Simulation summary

1. Sc5Ag4In [P4/mmm]: mBEEF density of states N(E) averaged over approximately E_F ± 0.2 eV 0.700 states/eV per atom